{"formula": "wurtzite GaN", "sg": "P63mc", "case": "Al on Ga's site next to interstitial N, charge -1, C1 symmetry, local vibrational mode: the 7th highest of 8, in a phonon gap", "xc": "r2SCAN", "fraction of the mode's kinetic energy localized on the defect's Al atom": 0.46, "fraction of the mode's kinetic energy on one N atom 1.91 Å from the defect Al atom": 0.05, "mode kinetic energy fraction on N at 1.93 Å from the defect Al atom (higher value of 2 such neighbors)": 0.04, "fraction of the mode's kinetic energy localized on the defect's N atom": 0.03, "mode KE fraction on one Ga (1.81 Å from defect N)": 0.03, "fraction of the mode's kinetic energy on one N atom 1.49 Å from the defect N atom": 0.03}
{"formula": "gas-phase reaction Si(CH3)3(NHSi(CH3)3) + SiH3NHSiH3 → Si(CH3)3(N(SiH3)2) + Si(CH3)3(NH2)", "case": "second reactant: a molecular model of an imide bridge; surface modeled: silicon nitride", "xc": "PW6B95-D3(BJ)//ωB97X-D3(BJ)", "remark": "not checked against measurements", "ΔrH(298 K) [kJ/mol]": -4.0}